GGA-PBEsol gives KSbO3 (Pnma) (+1.2% biaxial strain in the (100) plane) a lattice parameter along the a axis of 5.592 Å, a lattice constant b of 8.061 Å, a cell length c of 5.708 Å, a volumetric mass density of 5.392 g cm⁻³, an average nearest-neighbor distance of 2.145 Å and a shortest Sb nearest-neighbour distance of 2.001 Å.